r2SCAN+rVV10 run on magnesium- and tantalum-codoped wurtzite AlN, with 16.7% and 8.33% of cation sites occupied, respectively, -2% biaxially strained (0001) film, disorder represented by a single Al₃₆Mg₈Ta₄N₄₈ SQS, concerted polarization flip through the flat-layered hexagonal structure finished: anion switching displacement relative to the cations (mean) = 1.247 Å, effective charge of an anion over its travel = -2.95 e
DFT (r2SCAN) run on amorphous In-Zn mixed oxide with a molar In-to-Zn ratio of 1:3, In atom (bonded to 6 O; 2.79 Å from the defect) at interstitial H (charge -1; as H on metal; nearest metals Zn at 1.6 Å, Zn at 1.7 Å, In at 2.7 Å, Zn at 2.7 Å and In at 2.8 Å) (remark: not checked against measurements; a learned potential made the glass; usually not the lowest form at this charge; without the cell's charged background, about 0.2 eV higher per unit of positive charge; with the core hole its sign may differ) finished: initial-state contribution to the In 1s binding energy shift from the average over In atoms in the defect-free film = 0.06 eV, ΔEB(In 1s, initial state) with respect to the same site in the defect-free cell = 0.20 eV
DFT-PBEsol run on corundum (Al₂O₃), migration of the ruthenium interstitial, path: the lowest for long-range travel along one line, charge +2 (remark: not checked against measurements) finished: lowest principal value of the elastic dipole difference, saddle point minus orientation-averaged ground state (positive = expansive) = 0.9 eV, middle eigenvalue of ΔP = P_saddle − ⟨P_ground state⟩, with ⟨ ⟩ the average over orientations (positive for lattice expansion) = 10.6 eV, ΔP_max, largest principal elastic dipole of the transition state after subtracting the orientation-averaged ground-state dipole (positive for dilatation of the crystal) = 14.0 eV
r2SCAN+rVV10 run on Mo(NMe2)4 adsorbed on amorphous Si2N2O with 1.7 NH2, 3.4 OH and 3.4 NH per nm², intact molecule, surface coverage 0.85 nm^-2 (remark: one small patch, and a learned potential made the glass; the surface is metastable, as it has a lower form) finished: slab deformation energy = 0.17 eV, E_def(adsorbate) = 0.09 eV, interaction energy of the deformed adsorbate and surface = -1.09 eV, non-local dispersion part of the adsorption energy = -0.62 eV
hybrid DFT (HSE06) run on hexagonal GaN, iron at the gallium position (Fe_Ga), charge 0, spin 5/2, about C3v symmetry, nucleus: Ga with 4 N at 1.94 to 1.95 Å, 3.18 Å from the atom with the most spin, mean of 3 alike (remark: the isotropic part lacks core polarization) finished: smallest-magnitude principal value of the ⁶⁹Ga hyperfine tensor = 4.86 MHz, ⁶⁹Ga principal hyperfine coupling constant (second largest in magnitude) = 5.60 MHz, largest-magnitude principal value of the ⁶⁹Ga hyperfine tensor = 8.16 MHz
transition-state theory on r2SCAN+rVV10 run on pristine W(110), reaction Mo(CO)6 → Mo(CO)5* + CO* at a full inhibitor layer of 3-hexyne (bound by hexyne → C6H9* + ½ H2; 3.4 per nm²), 1.48 nm² supercell, gas pressure 10 Pa (remark: not checked against measurements; a structure isn't fully relaxed; from a constrained structure, not a true saddle; other bonds change too; with estimated vibrations) finished: log10(k_rev/s⁻¹) at 250 °C = 1.7
r2SCAN+rVV10 run on PSG with a cation fraction P/(P + Si) of 1/9 (model Si₃₂P₄O₇₄), one Ar atom, most stable site in a single supercell, center 3.31 Å from the nearest unperturbed host atom, shortest guest–host distance d(Ar–O) = 3.32 Å (remark: not checked against measurements; the glass is a bond-switching model) finished: solution energy (relative to the free gas, negative if bound) = -0.27 eV, zero-point correction to the dissolution energy = 0.01 eV
ωB97M-V//ωB97X-D3(BJ) run on dissociation of gaseous AlH(OH)⁺ into Al(OH) and H⁺ (remark: not checked against measurements) finished: dissociation energy D_0 = 7.81 eV
scalar-relativistic r2SCAN run on an isolated pair of neutral Cl and Ca atoms, lowest electronic state found, the interaction energy over the bare nuclei's repulsion (remark: not checked against measurements) finished: ratio of the interatomic potential to the unscreened nuclear Coulomb repulsion at 0.15 Å = 0.360, ratio of the interatomic potential to the unscreened nuclear Coulomb repulsion at 0.2 Å = 0.275, ratio of the interatomic potential to the unscreened nuclear Coulomb repulsion at 0.25 Å = 0.220, ratio of the interatomic potential to the unscreened nuclear Coulomb repulsion at 0.3 Å = 0.180, ratio of the interatomic potential to the unscreened nuclear Coulomb repulsion at 0.35 Å = 0.144, ratio of the interatomic potential to the unscreened nuclear Coulomb repulsion at 0.4 Å = 0.117
LC-ωPBE-D3(BJ)/SMD//B3LYP-D4 run on aqueous-phase OH⁻ attack cleaving the Ge–N linkage of the Ge(OH)₃-NH₂ cluster representing an oxidized germanium nitride surface, associative attack at 1 molar etchant, with 3 more water molecules included explicitly (remark: this method missed its lab check) finished: maximum Gibbs energy rise from the reactants or any minimum to a later transition state at 25 °C = 33.8 kJ/mol, base-10 logarithm of the per-bond Eyring rate in s⁻¹ at 25 °C and an etchant concentration of 1 mol L⁻¹ = 6.9
RPBE//rev-vdW-DF2 run on Pt(CH3)2 adsorbed on Si-terminated PtSi(011) (axes b < a < c) (remark: the same calculation in rev-vdW-DF2 missed its lab check; a pose with a barely broken bond is lower; some starts fell apart, so it may be short-lived) finished: energy of formation from Pt(s), CH₄(g) and H₂(g) = 1.01 eV
ωB97M-V//ωB97X-D3(BJ) run on gaseous CdI, name: cadmium monoiodide finished: energy change of the cation on relaxation from the neutral geometry = -0.04 eV, energy change of the anion on relaxation from the neutral geometry = -0.34 eV